1. amorphous Al0.7Zr0.24Si0.06OxNy (N/(N+O) = 0.5): r2SCAN with HSE06's shift (remark: a learned potential made the glass) calculated Tauc optical gap 3.89 eV, real part of the refractive index at 633 nm 2.109
2. amorphous La0.44Ta0.33Hf0.17Al0.06O1.915: r2SCAN with HSE06's shift (remark: a learned potential made the glass) calculated Tauc optical gap 5.19 eV, real part of the refractive index at 633 nm 2.050